{"formula": "wurtzite AlN", "sg": "P63mc", "case": "Sc on Al's site next to interstitial N, charge +1, spin 1, about Cs symmetry, nucleus: N with 1 N at 1.26 Å, 2 Al at 1.91 Å and 1 Sc at 2.44 Å, part of the defect, 1.26 Å from the atom with the most spin", "xc": "PBEsol on HSE06 geometries", "¹⁴N isotropic hyperfine coupling constant [MHz]": 4.10, "nitrogen-14 anisotropic hyperfine parameter (A∥ − a)/2 [MHz]": -8.74, "¹⁴N NQCC [MHz]": -1.14, "integrated spin magnetization in the atom's Voronoi volume [electrons]": 0.645}
{"formula": "h-boron nitride", "sg": "P6₃/mmc", "case": "vacancy–beryllium complex (V_N–Be_B), at the measured lattice, charge -1, spin 1/2, about C2v symmetry, nucleus: N with 3 B at 1.46 to 1.52 Å, 1.52 Å from the atom with the most spin, mean of 2 alike", "xc": "PBEsol on HSE06 geometries", "¹⁴N isotropic hyperfine coupling constant [MHz]": -2.54, "nitrogen-14 anisotropic hyperfine parameter (A∥ − a)/2 [MHz]": 0.61, "¹⁴N NQCC [MHz]": 0.92, "integrated spin magnetization in the atom's Voronoi volume [electrons]": 0.012}
{"formula": "wurtzite gallium(III) nitride", "sg": "P6₃mc", "case": "zinc–manganese complex (Zn_Ga–Mn_Ga), charge -1, spin 2, about Cs symmetry, nucleus: N with 1 Mn at 1.89 Å, 2 Ga at 1.91 Å and 1 Zn at 2.09 Å, 1.89 Å from the atom with the most spin", "xc": "HSE", "¹⁴N isotropic hyperfine coupling constant [MHz]": -1.55, "nitrogen-14 anisotropic hyperfine parameter (A∥ − a)/2 [MHz]": -2.11, "integrated spin magnetization in the atom's Voronoi volume [electrons]": -0.080, "l = 0 projected spin population in the atom's PAW sphere [electrons]": -0.004, "p-orbital spin population in the atom's PAW sphere [electrons]": -0.079}